{"compound": "tetragonal NaErO2", "space_group": "#141", "method": "DFT-r2SCAN", "net magnetic moment μ [μB per atom]": 0.75}